HfTiC2(100) surface (Pmmn), 9.5 Å thick film by MVS → vacuum work function 3.4 eV
Rh3Ni (Pm-3m), Pt dopant on a Ni site, 1 of 8 replaced by DFT-r2SCAN (remark: doubtful) → net spin magnetisation per cell 19.57 μ_B
AgSnBi(100) surface (I4mm), 8.4 Å thick film by DFT-r2SCAN → mean distance to the closest neighbouring atom 2.916 Å, distance between the top and bottom atomic planes of the slab 6.716 Å, minimum distance between any two atoms 2.752 Å
CdHg3ZnSe5 (Imm2), (100) surface, 8.5 Å film by SG4 → electron affinity χ 4.5 eV
InAt3 (C2/m), 2D slab, 2 layers thick by r2SCAN+D3(BJ) → ionization potential (IP) 6.0 eV
Y3Sc2InN6 (Cm) by DD-r2SCANH → calculated widest band gap in the vicinity of the Fermi level 1.728 eV, calculated occupied-unoccupied gap 1.728 eV
MgB2C2(001) surface (Pnnm), 5.5 Å thick film by DFT-PBEsol → electron affinity χ 3.9 eV
BaPd2SnSb (P21/m), (010) surface, 4.7 Å film by WC (remark: doubtful: it includes the strain energy of another functional's geometry) → surface energy per unit area 0.9 J m⁻²
PtAg3(100) surface (I4/mmm), 6.1 Å thick film by WC → vacuum work function 4.7 eV
ScHfAl4 (F-43m), neutral vacancy on the Hf sublattice, simulation box of 48 atoms by DFT (LDA) → N(E) within ~0.4 eV of EF 0.463 states/eV per atom
TaRhNi4 (F-43m) by MACE-MPA-0 (machine-learned potential) → polycrystalline longitudinal sound velocity 5.896 km/s, polycrystalline shear wave velocity 3.101 km/s, Debye temperature ΘD from the average sound velocity 446.3 K
Sr2CdO3(001) surface (Immm), 10.4 Å thick film by DFT-HSE06 → calculated Eg (direct) 2.187 eV